formula & case & method & remark & result \\
\hline
pristine Cu(111) & ordered monolayer of the phosphonic acid C6H2F5O3P (R-PO(OH)2 → RPO3H* + ½ H2, R = pentafluorophenyl), 3.64 molecules per nm², 2 per cell & optB88-vdW on rev-vdW-DF2 geometries & this kind of calculation missed its lab check; such changes were mostly too negative; noisy by about 0.05 eV & work function shift relative to the uncoated surface 0.15 eV \\
pristine m-HfO$_2$(001) & ordered monolayer of the carboxylic acid C3H6O2 (R-COOH → RCOO* + H*, R = ethyl, H* on a surface anion), 2.53 molecules per nm², 2 per cell & rev-vdW-DF2 & this kind of calculation missed its lab check; such changes were mostly too negative; includes a rearrangement of the surface & work function change upon coating (vacuum level shift, no band bending) -1.77 eV \\
pristine Mo(110) & ordered monolayer of the alcohol C18H38O (R-OH → RO* + ½ H2, R = octadecyl), 3.58 molecules per nm², 1 per cell & rev-vdW-DF2 & this kind of calculation missed its lab check; such changes were mostly too negative & work function shift relative to the uncoated surface -1.81 eV \\
pristine W(110) & ordered monolayer of the phosphonic acid C10H6F17O3P (R-PO(OH)2 → RPO3H* + ½ H2, R = 1H,1H,2H,2H-perfluorodecyl), 2.36 molecules per nm², 1 per cell & BEEF-vdW on rev-vdW-DF2 geometries & this kind of calculation missed its lab check; such changes were mostly too negative & work function shift relative to the uncoated surface -1.79 eV \\
hydroxylated α-Al2O3(0001), with 15.3 bridging OH per nm² & ordered monolayer of the aminosilane C15H35NSi (O-H* + R-SiMe2(NMe2) → O-SiMe2R* + HNMe2, R = undecyl), 2.56 molecules per nm², 2 per cell & r2SCAN+rVV10 on rev-vdW-DF2 geometries & this kind of calculation missed its lab check; such changes were mostly too negative & work function change upon coating (vacuum level shift, no band bending) 0.32 eV \\